rev-vdW-DF2 predicts that Mo2TiSe6 [P-3m1] has a mean atomic volume of 20.5 Å3/atom. GGA-PBEsol predicts that RuNiSi4 [P4/mmm] has a lowest Γ-point phonon frequency excluding acoustic modes (imaginary reported as negative) of 131.4 cm⁻¹.